According to RPBE//r2SCAN+rVV10, the reaction Hf(NO3)4 → HfN4O12* (scission of its N-O bond) on clean molybdenum (110) surface (in-plane cell area 1.12 nm²) (remark: not checked against measurements; other bonds change too) has a reaction energy with the products still adsorbed, referenced to the separated reactants of -6.42 eV.
At the rev-vdW-DF2//r2SCAN+rVV10 level, the reaction O-H* + SiMe3(NEt2) → O-SiMe3* + HNEt2 (SiMe3(NEt2) = (diethylamino)trimethylsilane) on amorphous SiO2 with 4.1 OH per 100 Å² of surface (in-plane cell area 1.45 nm²) (remark: not checked against measurements; one patch of a glass that a learned potential made; the reference surface relaxed to a lower form; the slab has a lower form) shows a reaction energy with the products still adsorbed, referenced to the separated reactants of -1.46 eV, a reaction energy from the separated reactants to the separated products of -0.95 eV and an energy cost of desorbing the volatile by-product of 0.51 eV.
At the optB88-vdW//r2SCAN+rVV10 level, the reaction [C6H5N]H* + HfCl4 → [C6H5N]HfCl3* + HCl at a full inhibitor layer of aniline (bound by aniline + OH* → C6H6N* + H2O; 2.3 per nm²) on hydroxylated monoclinic ZrO2(-111), with 4.5 bridging OH per nm² (1.33 nm² cell) (remark: not checked against measurements) shows a reaction energy from the separated reactants to the separated products of -0.79 eV.
At the r2SCAN+rVV10//rev-vdW-DF2 level, the reaction CH2NH2* → CH2NH* + H* on Al/Sc-terminated Al3Sc(111) (remark: not checked against measurements) shows a reaction energy for separately adsorbed reactants and products of -0.65 eV.
According to rev-vdW-DF2//r2SCAN+rVV10, the reaction Mo(cht)(CO)3 → Mo(cht)(CO)2* + CO* (Mo(cht)(CO)3 = tricarbonyl(cycloheptatriene)molybdenum) at a full inhibitor layer of bis(dimethylamino)dimethylsilane (bound by SiMe2(NMe2)2 → SiC4H12N* + C2H6N*; 1.3 per nm²) on clean tungsten (110) surface (in-plane cell area 1.48 nm²) (remark: not checked against measurements; a spectator ligand has slipped on or left its metal; the inhibitors move aside, over an unknown barrier) has a reaction energy with the products still adsorbed, referenced to the separated reactants of -2.06 eV.
According to r2SCAN+rVV10//rev-vdW-DF2, the decomposition of surface-bound C2H5 to surface-bound CH3CH and hydrogen adatom on Cu(111) (remark: not checked against measurements) has a reaction energy for separately adsorbed reactants and products of 0.53 eV.
At the r2SCAN+rVV10//rev-vdW-DF2 level, the dissociation of adsorbed CH3CH(CH3)NCHCHN into adsorbed CH3CH(CH3)NCHCH and N on the Ni/Si-terminated NiSi(111) surface (remark: not checked against measurements) shows a reaction energy for separately adsorbed reactants and products of -0.88 eV.
According to r2SCAN+rVV10//rev-vdW-DF2, the reaction cyclo[CCHCHCHCH]* → cyclo[CCCHCHCH]* + H* on Al-terminated θ-CuAl2(001) (remark: not checked against measurements; the surface itself rearranges) has a reaction energy for separately adsorbed reactants and products of 0.48 eV.
At the rev-vdW-DF2 level, the reaction Ti(NH3)I2* → Ti(NH2)I2* + H* on N/Ti-terminated TiN(100) (remark: this method puts whole depositions too far uphill) shows a reaction energy for separately adsorbed reactants and products of -0.47 eV.
At the r2SCAN+rVV10 level, the reaction Si-O + NH3 → Si-NH2 + H-O of one molecule with one Si-O bond in glassy Al2SiO5 (lowest-lying among such bonds considered) (remark: this method missed its lab check on reaction energies; a learned potential made the glass; the search is unsure in glasses with a metal) shows an energy change on reaction, starting from the free gas and the gas-free glass (negative when favoured) of -0.58 eV.
According to r2SCAN on r2SCAN+rVV10 geometries, the reaction Si-O + NH3 → Si-NH2 + H-O of one molecule with one Si-O bond in SiOₓ glass (x = 1.75, simulated as Si40O70) (single 1.63 Å bond picked for low TS energy, attacked Si 4-fold coordinated by O, leaving O 2-fold coordinated by Si, bond angle at that O 140°) (remark: the same calculation in r2SCAN+rVV10 missed its lab check on reaction energies; the glass is a bond-switching model) has an energy change on reaction, starting from the free gas and the gas-free glass (negative when favoured) of 0.19 eV.
According to HSE06-D3(BJ)//r2SCAN+rVV10, the reaction [C6H5N]H* + Ru(EtCp)2 → [C6H5N]Ru(EtCp)* + EtCpH (Ru(EtCp)2 = bis(ethylcyclopentadienyl)ruthenium) at a full inhibitor layer of aniline (bound by aniline + OH* → C6H6N* + H2O; 2.7 per nm²) on amorphous TiO2 with 4.1 OH per nm² (1.46 nm² cell) (remark: not checked against measurements; one patch of a glass that a learned potential made) has a reaction energy with the products still adsorbed, referenced to the separated reactants of 0.59 eV.
According to rev-vdW-DF2, the reaction Nb(N(CH3)2)* + H* → Nb* + HN(CH3)2* on Si-terminated NbSi2(10-12) (remark: this method puts whole depositions too far uphill; the surface itself rearranges) has a reaction energy for separately adsorbed reactants and products of 0.81 eV.
At the r2SCAN+rVV10//rev-vdW-DF2 level, Mo(HCl)NCl4* → MoNCl4* + HCl* on the Mo/N-terminated β-Mo2N(001) surface (remark: this method puts whole depositions too far uphill) shows a reaction energy for separately adsorbed reactants and products of -0.29 eV.
At the rev-vdW-DF2 level, the reaction Ru(tmm)(CO)* → Ru(tmm)* + CO* on Ru(0001) (tmm: trimethylenemethane) (remark: this method puts whole depositions too far uphill) shows a reaction energy for separately adsorbed reactants and products of 0.23 eV.
According to RPBE//rev-vdW-DF2, the reaction Al(CH3CH(CH2)CH3)(CH3CH(CH3)O)* → Al(CH3CH(CH2)CH3)* + CH3CH(CH3)O* on Al-terminated γ-TiAl(110) (remark: this method puts whole depositions too far uphill) has a reaction energy for separately adsorbed reactants and products of 0.14 eV.
According to r2SCAN+rVV10, the reaction N-H* + Mo(cht)(CO)3 → N-Mo(CO)3(cht·H)* (Mo(cht)(CO)3 = tricarbonyl(cycloheptatriene)molybdenum) on amorphous Si3N4 with 4.3 NH2 and 4.3 NH per nm² (1.16 nm² cell) (remark: not checked against measurements; its edge-sharing tetrahedra may be unusually reactive; one patch of a glass that a learned potential made; the slab has a lower form) has a reaction energy with the products still adsorbed, referenced to the separated reactants of 0.34 eV.
At the rev-vdW-DF2 level, the reaction Hf(CH3)2(Cp)* → Hf(CH3)(Cp)* + CH3* on Si-terminated HfSi(210) (axes b < c < a) (remark: this method puts whole depositions too far uphill) shows a reaction energy for separately adsorbed reactants and products of 0.35 eV.
At the rev-vdW-DF2//r2SCAN+rVV10 level, the reaction Bi (adatom) + Sb (top layer) → Bi (top layer) + Sb (adatom) (an adatom's exchange into the top layer) on clean (110)-oriented GaSb surface (in-plane supercell area 1.58 nm²) (remark: not checked against measurements) shows a Δ_rE of 0.21 eV.
At the optB88-vdW//rev-vdW-DF2 level, the reaction SiH2Cl2* → SiHCl2* + H* on Si-terminated Mo3Si(110) (remark: not checked against measurements) shows a reaction energy for separately adsorbed reactants and products of 0.22 eV.
At the optB88-vdW//rev-vdW-DF2 level, the cyclo[CH2CH2CH2CHCH](a) → cyclo[CH2CH2CHCHCH](a) + H(a) step on an Al3Ta(110) slab with Al termination (remark: not checked against measurements) shows a reaction energy for separately adsorbed reactants and products of 0.22 eV.
According to r2SCAN+rVV10//rev-vdW-DF2, decomposition of adsorbed Al(CH3)2 to adsorbed Al(CH3) and adsorbed CH3 on Al/Ir-terminated IrAl(110) (remark: this method puts whole depositions too far uphill) has a reaction energy for separately adsorbed reactants and products of -0.37 eV.
According to RPBE//rev-vdW-DF2, the reaction of adsorbed SiH4 with adsorbed Cl to give adsorbed SiH3 and adsorbed HCl on Rh(111) pre-covered with 4.0 Cl atoms per nm² (slab cell with a surface area of 1.01 nm²) (remark: not checked against measurements; an adsorbed state may be short-lived; it may split as it lands) has a reaction energy for separately adsorbed reactants and products of -0.62 eV.
At the r2SCAN+rVV10//rev-vdW-DF2 level, the surface reaction CH3CH* → CH3C* + H* on the Si-terminated PtSi(011) surface (axes b < a < c) (remark: not checked against measurements; the surface itself rearranges) shows a reaction energy for separately adsorbed reactants and products of 0.20 eV.